[HSE06-D3(BJ)//r2SCAN+rVV10] fluorinated m-HfO2(-111) with 18.3 F/nm², reaction Hf* + F* + Al(CH3)3(g) → Hf(CH3)* + AlF(CH3)2(g) at a top Hf atom (originally bonded to already come out onto the surface, 6.3 Å from its site, and has 6 F), surface: rebuilt, cell area: 1.31 nm² (remark: not checked against measurements; the surface has many rebuilt forms, and lower ones may exist; the surface is metastable, as it has a lower form): reaction energy of ligand uptake = 0.21 eV
[r2SCAN-D4//ωB97X-D3(BJ)] gas-phase dissociative ionization e⁻ + BCl(OtBu) → B(OtBu)⁺ (as loosely held pieces) + Cl + 2 e⁻ (remark: not checked against measurements): thermochemical threshold at 0 K = 11.30 eV
[RPBE//rev-vdW-DF2] reaction Ti(CH3)2Cp2* → Ti(cyclo[CCHCHCHCH])(CH3)2(Cp)* + H* on Si-terminated C49-TiSi2(021) (axes a < c < b) (remark: the barrier may be far too high, as the path may not begin at the reactant's lowest pose): activation energy from the adsorbed reactant = 1.83 eV, saddle-point energy with respect to the gaseous reactant = 1.83 eV
[optB88-vdW//rev-vdW-DF2] the reaction Al(CH3CH(CH2)CH3)2* + TiBr4* → Al(CH3CH(CH2)CH3)2Br* + TiBr3* on Al-terminated Al3Ti(110) (remark: this method puts whole depositions too far uphill; the program warned about an electronic state): ΔE_rxn (species adsorbed separately) = 0.27 eV
[r²SCAN] amorphous In-Zn oxide (In:Zn = 2:1), O atom (bonded to 2 In and 1 Zn; 2.68 Å from the defect) at an O vacancy holding one H (charge +1; as H on metal; the missing O was bonded to 3 In and 1 Zn; nearest metals Zn at 2.2 Å, In at 2.2 Å, In at 2.3 Å, In at 2.3 Å and Zn at 3.4 Å) (remark: such values missed their lab check; a learned potential made the glass): ¹⁷O quadrupole coupling C_Q (eQV_zz/h) = 4.09 MHz, EFG tensor asymmetry = 0.46
[harmonic transition-state theory on rev-vdW-DF2] the reaction Ti(CH3C(CH2)CH3)CpCl2* → TiCpCl2* + CH3C(CH2)CH3* on Al-terminated γ-TiAl(110) (remark: this method missed its lab check on barriers; no saddle, as the path falls straight to the products): log10 k_fwd (s⁻¹) at 200 °C = 11.4, log10 k_fwd (s⁻¹) at 300 °C = 11.8, log10 k_fwd (s⁻¹) at 400 °C = 12.1, 300 °C reverse rate constant per site at unit coverages, log10(k/s⁻¹) = 0.9
[HSE06 on r2SCAN geometries] GaAs (space group F-43m) doped with Se to 1.4×10²¹ cm⁻³ (6.25% substitution of As), non-SOC calculation, ordered array of neutral impurities, host at its undoped r2SCAN lattice constants (remark: not checked against measurements): L-valley energy relative to the conduction band minimum in the undoped host = 0.414 eV, shift of the L-point conduction band valley relative to E_C after doping = 0.081 eV
[r2SCAN on HSE06 geometries] rutile TiO2 [P42/mnm], W on Ti's site, charge +1, spin 1/2, about D2h symmetry, nucleus: O with 3 Ti at 1.94 to 1.99 Å, 3.49 Å from the atom with the most spin, mean of 4 alike: ¹⁷O quadrupole coupling constant = 1.30 MHz, local spin population from Voronoi analysis = -0.001 electrons
[PBEsol + Kubo-Greenwood] RhSi [P213], randomly placed Si vacancies, 6.2 per 100 lattice sites, or 12% of the Si sites, atoms at rest, averaged over directions (remark: not checked against measurements; unreliable and perhaps mostly an artifact, as the method gives even the perfect crystal a sizable resistivity; the host has few or slow carriers, so it may be off severalfold): residual resistivity ρ_0 = 143 μΩ-cm, ratio of residual resistivity ρ_0 to defect content = 23 μΩ cm per % of sites
[DLPNO-CCSD(T)/CBS//B3LYP-D4 plus ωB97M-V/SMD solvation] the aqueous reaction H2O2 + Si(OH)3(SiH3) → Si(OH)3(OOH) + SiH4, undissociated molecules at 1 mol/L in pure water, no explicit solvent (remark: checked against only a few measurements): Gibbs free energy of reaction at 25 °C = -103.0 kJ/mol
[HISS] a Si dangling bond (backed by three Si) near the interface of HfO2 on Si(001), 0.7 Å into the Si from interface 2, the lower (001) face of Si against HfO2, total charge 0, reaction: Si-H → bare Si + H in a nearby bond (remark: one path at one site in one model; the same calculation in HSE06 missed its lab check): activation barrier in the forward direction = 2.10 eV
[r²SCAN] low-density non-crystalline InGaZnO4 (mass density 5.53 g/cm³), O atom (bonded to 1 In, 1 Ga and 1 Zn; 2.65 Å from the defect) at interstitial H (charge -1; as a hydroxyl; nearest metals Zn at 2.4 Å, In at 2.5 Å, In at 2.5 Å, In at 2.6 Å and Ga at 2.9 Å) (remark: not checked against measurements; a learned potential made the glass; it may ionize in a larger cell; metals trap two of the electrons, and in HSE06 such forms are almost never as stable as charge +1; without the cell's charged background, about 0.2 eV higher per unit of positive charge; with the core hole its sign may differ): initial-state O 1s core-level shift (CLS) from the mean O binding energy in the defect-free film = -0.55 eV, initial-state O 1s core-level binding energy shift relative to the same atom in the defect-free structure = -0.02 eV
[RPBE-D3//r2SCAN+rVV10] BF3 on pristine cubic (bixbyite) Y2O3(111), molecular adsorption, coverage 0.52 nm⁻² (remark: not checked against measurements): adsorption energy E_ads (negative = exothermic) = -2.35 eV
[HSE06-D3(BJ)//r2SCAN+rVV10] native cobalt oxide, modelled as wurtzite CoO(0001) with 5.7 bridging OH/nm², reaction BuSH → SBu* + H* (by S-H scission; BuSH = butanethiol), slab cell with a surface area of 1.40 nm² (remark: not checked against measurements): adsorbed-product state energy with respect to the isolated reactants (with annealing of the surface) = -1.70 eV
[r²SCAN] Al-doped Rh Σ5 (310)[001] symmetric tilt grain boundary (fcc), solute swapped for a Rh atom 2.3 Å from the plane of the boundary, one per 0.91 nm² of boundary area (remark: this method missed its lab check): E_seg relative to a substitutional site in bulk Rh (negative if bound) = -0.01 eV
[RPBE//rev-vdW-DF2] the reaction Ru(acac)(CO)2* → Ru(CO)2* + acac* on Ru/Si-terminated CsCl-type RuSi(110), acac: acetylacetonate (remark: this method puts whole depositions too far uphill): ΔE_rxn (species adsorbed separately) = 0.26 eV
[HSE06 ΔSCF] Si3N4 with an overlayer of SiO2, O atom (bonded to 2 Si at 1.61 to 1.63 Å with an angle of 144°; 5.6 Å into the amorphous SiO2 from the interface) in a stack (remark: atoms' shifts narrowly missed their lab check; one small model of the interface): O 1s CLS vs. mean BE inside a-SiO2 = -0.02 eV
[HSE06 on r2SCAN geometries] amorphous In-Ga-Zn oxide (In:Ga:Zn = 3:1:2), O atom (bonded to 2 In and 2 Zn; 3.40 Å from the defect) at an O vacancy (charge 0; the missing O was bonded to 2 In and 1 Ga; nearest metals In at 1.7 Å, In at 2.3 Å, Ga at 2.4 Å, Ga at 3.1 Å and Zn at 3.5 Å) (remark: such values missed their lab check; a learned potential made the glass; it may ionize in a larger cell; the sign means little, as η is near 1): ¹⁷O quadrupole coupling C_Q (eQV_zz/h) = 2.17 MHz
[rev-vdW-DF2//r2SCAN+rVV10] model native oxide of W: a-WO3, 4.1 OH nm⁻², inhibitor layer of ethanol (bound by EtOH + OH* → C2H5O* + H2O), slab cell with a surface area of 1.46 nm² (remark: r2SCAN+rVV10 missed its lab check on layers' densities and losses; another form might fill its gaps; one patch of a glass that a learned potential made; this layer may not form): reaction energy per newly adsorbed molecule as the surface density rises from 2.7 to 3.4 molecules/nm² = 0.06 eV, reaction energy per newly adsorbed molecule as the surface density rises from 3.4 to 4.1 molecules/nm² = 0.23 eV
[r2SCAN ΔSCF] Ga2O3 (amorphous), Ga atom (with a share of the trapped electrons; neighbours O at 1.87, 1.87 and 1.97 Å; nearest metal Ga at 2.45 Å; 1.27 Å from the defect) at an O vacancy (charge 0; the missing O was bonded to 3 Ga; nearest metals Ga at 1.3 Å, Ga at 1.7 Å, Ga at 3.0 Å, Ga at 3.2 Å and Ga at 3.3 Å) (remark: not checked against measurements; a learned potential made the glass; includes a lasting rearrangement of the glass): Ga 2p core-level binding energy shift relative to the Ga average in the defect-free film = 0.01 eV
[ωB97X-D3(BJ)] gaseous SnEt2Cl2⁺, doublet, cation of: dichlorodiethyltin: length of the shortest bond between central Sn and ligand C = 2.122 angstrom, longest Sn–C distance from the central atom to a ligand = 2.416 angstrom, central atom–ligand distance d(Sn–Cl) = 2.265 angstrom, θ_C-Sn-C = 102 deg, C-Sn-Cl bond angle (min.) = 99 deg, largest carbon–tin–chlorine bond angle = 122 deg
[HSE06-D3(BJ)//r2SCAN+rVV10] amorphous Al2O3 with 7.2 OH/nm², reaction O-H* + MoO2Cl2 → O-MoO2Cl* + HCl at a full inhibitor layer of butylamine (bound by BuNH2 + OH* → C4H10N* + H2O; 3.6 per nm²), less one molecule per cell,, slab cell with a surface area of 1.11 nm² (remark: not checked against measurements; one patch of a glass that a learned potential made; the slab has a lower form): reaction energy from the separated reactants to the adsorbed products = -1.30 eV
[RPBE on rescaled r2SCAN geometries] cubic NTi [Fm-3m, No. 225], O bound to the N vacancy, O adjacent to 6 Ti (remark: not checked against measurements): ZPE-uncorrected E_bind(O_i–vacancy) with attraction taken as positive = 6.09 eV, vacancy trap binding energy for the oxygen interstitial (attraction positive, r2SCAN ZPVE included) = 6.15 eV
[LDA on r2SCAN+rVV10 geometries] Ru(0001)/w-AlN(0001)/Ru(0001) junction in short circuit, 10 cation planes thick, hcp Ru strained to fit the film, abrupt single-domain model (remark: the same calculation in r2SCAN+rVV10 missed its lab check; sensitive to the k-mesh; includes any change in the interface's bonding): Φ_n(P away from electrode) − Φ_n(P toward electrode) = -0.18 eV
[r2SCAN+rVV10] free-standing 1H-MoS2 monolayer with one top-face S monovacancy and a single Ne atom on the sheet, at the maximum of the minimum-energy path through the sheet: maximum guest harmonic frequency in the rigid-sheet approximation = 508 cm^-1, harmonic wavenumber ν̃ of the 2nd highest guest mode (rigid membrane) = 499 cm^-1
[optB88-vdW//r2SCAN+rVV10] amorphous SiO2 with 4.1 OH/nm², reaction O-H* + Mo(cht)(CO)3 → O-Mo(CO)3(cht·H)* (Mo(cht)(CO)3 = tricarbonyl(cycloheptatriene)molybdenum) at a full inhibitor layer of trimethoxy(propyl)silane (bound by Si(nPr)(OMe)3 + H* → SiC5H13O2* + CH4O; 2.8 per nm²), slab cell with a surface area of 1.45 nm² (remark: not checked against measurements; from a constrained structure, not a true saddle; one patch of a glass that a learned potential made; the slab has a lower form): transition-state energy relative to the separated reactants = 2.06 eV, ΔE‡ (from the adsorbed state) = 2.85 eV, inhibitor-induced shift in transition-state energy (inhibited minus uninhibited surface, each at its best site) = 2.31 eV
[ωB97M-V//ωB97X-D3(BJ)] the gas-phase dissociation WF5(NEtMe)⁻ → WF4(NEtMe)⁻ + F (remark: not checked against measurements): 0 K dissociation energy = 5.54 eV
[r2SCAN+rVV10//rev-vdW-DF2] Al(CH2CHCH2)Cl2 on Al/Ir-terminated IrAl(110) (remark: the same calculation in rev-vdW-DF2 missed its lab check on binding energies): adsorption Gibbs free energy ΔG_ads(T, p) at T = 200 °C and p = 10 Pa, harmonic approximation = -1.76 eV, adsorption Gibbs free energy ΔG_ads(T, p) at T = 300 °C and p = 10 Pa, harmonic approximation = -1.45 eV, adsorption Gibbs free energy ΔG_ads(T, p) at T = 400 °C and p = 10 Pa, harmonic approximation = -1.14 eV
[LAK ΔSCF on r2SCAN geometries] monoclinic HfO2(001) sandwiched between Ti3AlC(001) electrodes, O atom (bonded to 3 Hf at 2.04 to 2.21 Å; 3.1 Å from the defect's centre; 4.3 Å into the monoclinic HfO2(001) from the electrode's outer plane) at Al on Hf's site (2.8 Å into the monoclinic HfO2(001) from the electrode's outer plane) in a stack (remark: atoms' shifts narrowly missed their lab check; one small model of the interface; the stack's own moments are left out; the shift's zero is unsure by a few tenths of an eV): O 1s binding energy shift referenced to the average in defect-free monoclinic HfO2(001) at 3–5.5 Å from the metal = -0.43 eV
[r²SCAN] Hf0.5Zr0.5O2 (polar orthorhombic Pca2₁) doped with Er on 6.25% of the cation sublattice and charge-balanced by vacancies on 1.56% of O sites, (001) film, 0% biaxial strain, Hf15Zr15Er2O63 SQS cell, single domain, axis 1 = long axis, axis 3 ∥ P (fluorite reference) (remark: not checked against measurements): piezoelectric modulus d33,f of a laterally clamped film along the surface normal = -3.24 pm/V
[transition-state theory on r2SCAN+rVV10] P2O5-SiO2 glass with an atomic ratio Si:P of 8:1 (model composition Si32P4O74), one Kr atom (remark: not checked against measurements; the glass is a bond-switching model; uncertain by an order of magnitude or more; a real film may be far more permeable; in some cells the gas only turns or shifts at the saddle, or counted from a lower form of the glass): log10 of the permeability coefficient in mol/(m·s·Pa) at infinite dilution and 25 °C, median over 5 simulation cells = -40.0, log10 of the permeability coefficient in mol/(m·s·Pa) at infinite dilution and 200 °C, median over 5 simulation cells = -30.5, log10 of the permeability coefficient in mol/(m·s·Pa) at infinite dilution and 400 °C, median over 5 simulation cells = -25.7, log10 of the permeability coefficient in mol/(m·s·Pa) at infinite dilution and 900 °C, median over 5 simulation cells = -20.8
[transition-state theory on optB88-vdW//r2SCAN+rVV10] clean Mo(110), tricarbonyl(cycloheptatriene)molybdenum adsorbed, 1.12 nm² periodic slab, gas held at 10 Pa (remark: not checked against measurements; the adsorbed molecule has a nearly broken bond): log10 of the equilibrium fractional coverage of the molecular (non-dissociated) precursor state at 250 °C, ignoring its reactions = 0.0